r2SCAN+rVV10 predicts that strontium bismuth aluminum selenide (Sr2BiAlSe5) (Cmc21) has a m_e* of 0.53 m₀. r2SCAN gives scandium magnesium oxide (Sc3MgO) (Cmmm) an E_f of -1.31 eV atom⁻¹. r2SCAN+rVV10 predicts that Ag4SBr2 (P21/m) has a zz component of the S electric-field-gradient tensor in its principal axis system of -8.23 ×10²¹ V/m², an asymmetry parameter of the electric field gradient at S of 0.55, an unsigned quadrupole coupling constant (QCC) of S of 13.8 MHz and a highest zero-field quadrupole resonance frequency of the S nuclei of 7.25 MHz. r2SCAN predicts that B2 TiRh has a ⟨q_Bader⟩(Ti) of 1.45 e and a ⟨q_Bader⟩(Rh) of -1.45 e. r2SCAN+rVV10 predicts that potassium dysprosium holmium selenide (K3Dy2HoSe6) (C2/m) has a density of states effective mass for electrons of 1.3 m₀, an effective density of states at the conduction band edge at 300 K of 3.9e+19 cm⁻³, an energy separation to the next conduction band of 0.39 eV, a hole effective mass m_h* of 0.68 m₀, a m_dh* of 1.3 m₀ and a 300 K effective density of valence-band states N_V of 3.9e+19 cm⁻³. r2SCAN predicts that the V-Cr-Al compound V4Cr5Al (P4/mmm) has a perceptual lightness L* of 77, an a* value of -2, a b* value of -4 and a CIE 1976 a,b chroma of 4. r2SCAN+rVV10 gives rubidium cadmium zinc phosphide (Rb2CdZnP2) (P-6m2) an average atomic basin volume of rubidium from Bader analysis of 28.2 Å³, an average atomic basin volume of cadmium from Bader analysis of 24.0 Å³, an average atomic basin volume of zinc from Bader analysis of 19.8 Å³ and an average atomic basin volume of phosphorus from Bader analysis of 33.1 Å³. r2SCAN predicts that CrU2Se6 (P21/c) has a ⟨q_Bader⟩(Cr) of 1.21 e, a ⟨q_Bader⟩(U) of 1.99 e and a ⟨q_Bader⟩(Se) of -0.87 e. r2SCAN+rVV10 gives titanium tantalum selenide (Ti2TaSe6) (P-31m) a perceptual lightness L* of 66, an a* value of 7, a b* value of 17 and a CIE 1976 a,b chroma of 18. r2SCAN gives the Mg-Ti-Ni compound MgTiNi4 (F-43m) a Ni–Ni nearest-neighbor distance of 2.35 Å, a nearest-neighbour bond length d(Mg–Ni) of 2.77 Å and a nearest-neighbour bond length d(Ti–Ni) of 2.77 Å. r2SCAN gives the Ir-Zn compound Ir2Zn5 (C2/c) an elastic stiffness constant C46 of -8.4 GPa. r2SCAN gives Y2TaPd9 (P4/mmm) a density of states at the Fermi energy including spin-orbit interaction of 0.13 per eV per atom. r2SCAN shifted to the HSE06 gap predicts that Tl2GeTe3O12 (R-3m) has a photon energy at which the direct absorption coefficient reaches 1 μm⁻¹ of 3.77 eV, a calculated excess of the optical onset over the energy gap of 1.08 eV, a photon energy at which the direct absorption coefficient reaches 10 μm⁻¹ of 4.44 eV, a direct optical absorption coefficient α at λ = 589 nm of 0.00 per μm and an ideal solar conversion efficiency of a 0.5 micron thick PV cell without phonon-assisted absorption of 0.4 %. r2SCAN predicts that Y5RhS4 (I4/mmm) has a perceptual lightness L* of 65, an a* value of 13, a b* value of -5 and a CIE 1976 a,b chroma of 14. r2SCAN predicts that the Ba-Ca-Zn compound Ba3CaZn4 (P4/mmm) has a Zn–Zn nearest-neighbor distance of 2.93 Å, a nearest-neighbour bond length d(Ca–Zn) of 3.18 Å and a nearest-neighbour bond length d(Ba–Zn) of 3.48 Å. r2SCAN predicts that the Ca-Mg compound Ca3Mg2 (Fdd2) has a hyperbolic window width of 0.00 eV and a mean interband ε″ (800–2500 nm) of 27. r2SCAN+U gives MnIn(BO3)2 (P-1) a calculated minimum direct energy gap of 1.69 eV. r2SCAN+rVV10 predicts that FrICl6 (R-3m) has a nearest-neighbour bond length d(I–Cl) of 2.49 Å and a nearest-neighbour bond length d(Fr–Cl) of 3.64 Å. r2SCAN gives V2Mo (I4/mmm) a λ at the reflectance dip of 400 nm and a reflectance R(λ_dip) of 54 %. r2SCAN+rVV10 predicts that Y6PtTe3S2 (C2/m) has an elastic stiffness constant C44 of 53.3 GPa, an elastic stiffness constant C55 of 53.1 GPa, an elastic stiffness constant C66 of 42.4 GPa, an elastic stiffness constant C15 of -18.7 GPa, an elastic stiffness constant C25 of 17.5 GPa and an elastic stiffness constant C35 of -2.3 GPa. r2SCAN predicts that the Ca-Rh-Sn compound Ca3Rh6Sn5 (Pmmn) has a plasma energy of 2.64 eV, a Fermi velocity v_F (rms) of 4.11 ×10⁵ m/s, a ρλ of 30.7 ×10⁻¹⁶ Ω m², a ħω_p,min of 1.47 eV, a maximum Drude plasma frequency of 3.74 eV and a product of resistivity and electron mean free path along the most favourable axis of 15.8 ×10⁻¹⁶ Ω m². r2SCAN predicts that the Y-Au-Al compound Y2AuAl (Amm2) has a ⟨q_Bader⟩(Y) of 1.60 e, a ⟨q_Bader⟩(Au) of -2.35 e and a ⟨q_Bader⟩(Al) of -0.86 e. r2SCAN+U gives Gd5V2O12 (C2) an average atomic basin volume of gadolinium from Bader analysis of 14.6 Å³, an average atomic basin volume of vanadium from Bader analysis of 6.6 Å³ and an average atomic basin volume of oxygen from Bader analysis of 13.9 Å³. r2SCAN predicts that the Y-Ag-Al compound YAg2Al (Fm-3m) has a 400–700 nm absorption cross section per volume of a sphere in water in the small-particle limit of 19 μm²/μm³ and a 700–1350 nm absorption cross section per volume of a sphere in water in the small-particle limit of 6.7 μm²/μm³.